Computed values

Hf replacing Al next to F replacing O in theta-Al₂O₃ (charge-state-specific ground-state geometry) was studied in HSE06 (remark: not checked against measurements), where its algebraically smallest eigenvalue of Pij, the elastic dipole tensor, in the 0 charge state (positive if the crystal expands) equals 11.4 eV, its median of the three elastic dipole tensor eigenvalues for the defect with charge 0 (positive when the crystal tends to expand) equals 14.7 eV and its elastic dipole tensor, max. principal value (q = 0, > 0 for expansion) equals 24.4 eV.